First-principles data

| crystal | space group | method | result |
|---|---|---|---|
| Ac2 S6 Tl3 Y1 | C2/m | r2SCAN+rVV10 | mean atoms-in-molecules (AIM) basin volume for Tl 31.6 Å3; mean atoms-in-molecules (AIM) basin volume for Y 14.9 Å3; mean atoms-in-molecules (AIM) basin volume for Ac 24.7 Å3; mean atoms-in-molecules (AIM) basin volume for S 31.7 Å3 |
| F6 Hg1 Pd1 Tl2 | Fm-3m | r2SCAN | mean atoms-in-molecules (AIM) basin volume for Tl 28.7 Å3; mean atoms-in-molecules (AIM) basin volume for Hg 17.0 Å3; mean atoms-in-molecules (AIM) basin volume for Pd 13.9 Å3; mean atoms-in-molecules (AIM) basin volume for F 14.0 Å3 |
| TaVAl | Amm2 | r2SCAN | mean atoms-in-molecules (AIM) basin volume for Ta 18.5 Å3; mean atoms-in-molecules (AIM) basin volume for V 13.4 Å3; mean atoms-in-molecules (AIM) basin volume for Al 13.7 Å3 |
| Ca3 Si4 Zn4 | Immm | r2SCAN | mean atoms-in-molecules (AIM) basin volume for Ca 13.5 Å3; mean atoms-in-molecules (AIM) basin volume for Zn 16.3 Å3; mean atoms-in-molecules (AIM) basin volume for Si 24.9 Å3 |
| Ir1 La1 Zr1 | P4/nmm | r2SCAN | mean atoms-in-molecules (AIM) basin volume for La 25.5 Å3; mean atoms-in-molecules (AIM) basin volume for Zr 15.3 Å3; mean atoms-in-molecules (AIM) basin volume for Ir 33.8 Å3 |
| Hf3PdPt2In2Al | Amm2 | r2SCAN | mean atoms-in-molecules (AIM) basin volume for Hf 14.2 Å3; mean atoms-in-molecules (AIM) basin volume for Pd 23.5 Å3; mean atoms-in-molecules (AIM) basin volume for Pt 27.1 Å3; mean atoms-in-molecules (AIM) basin volume for In 19.4 Å3; mean atoms-in-molecules (AIM) basin volume for Al 7.9 Å3 |
| Au2 La5 Pd1 | Pbam | r2SCAN | mean atoms-in-molecules (AIM) basin volume for La 27.2 Å3; mean atoms-in-molecules (AIM) basin volume for Pd 31.8 Å3; mean atoms-in-molecules (AIM) basin volume for Au 37.2 Å3 |
| B6 Nb1 Ti2 V2 | Cmmm | r2SCAN | mean atoms-in-molecules (AIM) basin volume for Ti 8.9 Å3; mean atoms-in-molecules (AIM) basin volume for Nb 11.0 Å3; mean atoms-in-molecules (AIM) basin volume for V 10.0 Å3; mean atoms-in-molecules (AIM) basin volume for B 9.4 Å3 |
| Au3 Pt2 | R-3m | r2SCAN | mean atoms-in-molecules (AIM) basin volume for Pt 16.2 Å3; mean atoms-in-molecules (AIM) basin volume for Au 16.8 Å3 |
| Na1 O4 Os1 Rb1 | I-4 | r2SCAN | mean atoms-in-molecules (AIM) basin volume for Rb 26.8 Å3; mean atoms-in-molecules (AIM) basin volume for Na 9.6 Å3; mean atoms-in-molecules (AIM) basin volume for Os 18.3 Å3; mean atoms-in-molecules (AIM) basin volume for O 19.3 Å3 |
| Au5 Ca1 Ga2 | Immm | r2SCAN | mean atoms-in-molecules (AIM) basin volume for Ca 14.5 Å3; mean atoms-in-molecules (AIM) basin volume for Au 23.0 Å3; mean atoms-in-molecules (AIM) basin volume for Ga 14.2 Å3 |
| ScPd2Pt5 | I4/mmm | r2SCAN | mean atoms-in-molecules (AIM) basin volume for Sc 8.9 Å3; mean atoms-in-molecules (AIM) basin volume for Pd 14.5 Å3; mean atoms-in-molecules (AIM) basin volume for Pt 17.2 Å3 |
| Mo6 Ta1 V2 | P-1 | r2SCAN | mean atoms-in-molecules (AIM) basin volume for Ta 16.0 Å3; mean atoms-in-molecules (AIM) basin volume for V 11.7 Å3; mean atoms-in-molecules (AIM) basin volume for Mo 16.4 Å3 |
| La2Pd5Cu5 | Pmmm | r2SCAN | mean atoms-in-molecules (AIM) basin volume for La 20.7 Å3; mean atoms-in-molecules (AIM) basin volume for Pd 18.0 Å3; mean atoms-in-molecules (AIM) basin volume for Cu 14.2 Å3 |
| C16H12CdCl2N4O2 | C2/c | r2SCAN+rVV10 | mean atoms-in-molecules (AIM) basin volume for Cd 15.3 Å3; mean atoms-in-molecules (AIM) basin volume for C 9.4 Å3; mean atoms-in-molecules (AIM) basin volume for O 19.1 Å3; mean atoms-in-molecules (AIM) basin volume for N 14.2 Å3; mean atoms-in-molecules (AIM) basin volume for H 5.6 Å3; mean atoms-in-molecules (AIM) basin volume for Cl 29.4 Å3 |
| Na4Pb | I4/m | r2SCAN | mean atoms-in-molecules (AIM) basin volume for Na 13.7 Å3; mean atoms-in-molecules (AIM) basin volume for Pb 94.3 Å3 |